OH-covered Rh(111), slab cell with a surface area of 1.01 nm² / optB88-vdW//rev-vdW-DF2 (remark: lies above a mixture of thinner and denser layers in rev-vdW-DF2) / mean reaction energy per adsorbate for forming the adlayer from H2O(g) and H2(g), at 6.0 nm⁻²: -0.08 eV / mean reaction energy per adsorbate for forming the adlayer from H2O(g) and H2(g), at 9.9 nm⁻²: -0.04 eV / mean reaction energy per adsorbate for forming the adlayer from H2O(g) and H2(g), at 14.9 nm⁻²: 0.28 eV